Computed values

crystal	symmetry	system	functional	density of states N(E) averaged over approximately EF ± 0.2 eV [states/eV per atom]	energy relative to the unstrained structure [meV/atom]	uniaxial normal stress (compression negative) [GPa]
CoPd2NiGe4	Pm	+0.75% uniaxial strain along [001]	LDA	0.314	0.337	0.954